First-principles data

compound; space group; theory; remark; result
ZnCdSn6Te8; I4/mmm; PET-MAD-S 1.6 (machine-learned potential); -; "shear modulus (VRH average) 21.15 GPa; E_VRH 53.88 GPa; frequency of the highest optical mode at Γ in the computed cell 123.8 cm⁻¹; Poisson's ratio (Hill) 0.274; longitudinal sound velocity vl (polycrystalline) 3.250 km/s; transverse sound velocity vt of the polycrystalline aggregate 1.814 km/s"
Cd4Hf3SnO12; P-1; SevenNet-0 (machine-learned potential); -; "shear modulus (VRH average) 71.30 GPa; E_VRH 187.4 GPa; frequency of the highest optical mode at Γ in the computed cell 734.5 cm⁻¹; CdSnO3–CdHfO3 mixing energy (Pnma endmembers as reference) -4.525 meV per atom; Poisson's ratio (Hill) 0.314; longitudinal sound velocity vl (polycrystalline) 5.577 km/s"
In8PAs3Sb4; Pmm2; optPBE-vdW; -; "shear modulus (VRH average) 20.36 GPa; E_VRH 52.48 GPa; Poisson's ratio (Hill) 0.289; empirical-model Hv 3.074 GPa"
MgAg2SiTe2S2; C2; GGA-PBEsol; -; "shear modulus (VRH average) 14.66 GPa; E_VRH 40.22 GPa; frequency of the highest optical mode at Γ in the computed cell 475.9 cm⁻¹; MgAg2SiTe4–MgAg2SiS4 mixing energy (I-42m endmembers as reference) 20.00 meV per atom; Poisson's ratio (Hill) 0.372; longitudinal sound velocity vl (polycrystalline) 3.860 km/s"
Ti3TaCu2; P4/mmm; GGA-PBEsol; doubtful: a reported test of magnetic order or of stability may not show what is said of it; "shear modulus (VRH average) 33.45 GPa; E_VRH 93.18 GPa"
CsCaHClF; Pmmm; PET-MAD-S 1.6 (machine-learned potential); -; "shear modulus (VRH average) 18.36 GPa; E_VRH 46.37 GPa; Poisson's ratio (Hill) 0.263; longitudinal sound velocity vl (polycrystalline) 4.257 km/s; transverse sound velocity vt of the polycrystalline aggregate 2.414 km/s; θD from the mean sound velocity 276.7 K"
Ga7As5Sb2; R3m; PET-OMat-S+D3(BJ) (machine-learned potential); -; "shear modulus (VRH average) 35.42 GPa; E_VRH 88.71 GPa; C11 112.4 GPa; C12 35.88 GPa; C13 29.55 GPa; C33 122.4 GPa"
Lu2Ge2O7; C2/m; GGA-PBEsol; -; "shear modulus (VRH average) 51.66 GPa; E_VRH 137.7 GPa; Poisson's ratio (Hill) 0.333; longitudinal sound velocity vl (polycrystalline) 5.513 km/s; transverse sound velocity vt of the polycrystalline aggregate 2.761 km/s"
FrAgSnCl5F; P1; HISS; -; "shear modulus (VRH average) 4.09 GPa; E_VRH 10.85 GPa; frequency of the highest optical mode at Γ in the computed cell 520.5 cm⁻¹; FrAgSnF6–FrAgSnCl6 mixing energy (P312 endmembers as reference) -11.36 meV per atom; Poisson's ratio (Hill) 0.324; longitudinal sound velocity vl (polycrystalline) 2.066 km/s"
InBiSe2; Cm; r²SCAN; -; "shear modulus (VRH average) 11.53 GPa; E_VRH 29.76 GPa; Poisson's ratio (Hill) 0.291; longitudinal sound velocity vl (polycrystalline) 2.433 km/s; transverse sound velocity vt of the polycrystalline aggregate 1.322 km/s; θD from the mean sound velocity 140.8 K"
Pb4SSe3; P21/m; GGA-PBEsol; -; "shear modulus (VRH average) 30.83 GPa; E_VRH 77.95 GPa; Poisson's ratio (Hill) 0.264; longitudinal sound velocity vl (polycrystalline) 3.423 km/s; transverse sound velocity vt of the polycrystalline aggregate 1.938 km/s"
Pt4CuAl3; Fmmm; PET-OMAD-S (machine-learned potential); -; "shear modulus (VRH average) 72.30 GPa; E_VRH 192.8 GPa; Poisson's ratio (Hill) 0.333; longitudinal sound velocity vl (polycrystalline) 4.579 km/s; transverse sound velocity vt of the polycrystalline aggregate 2.289 km/s; θD from the mean sound velocity 317.9 K"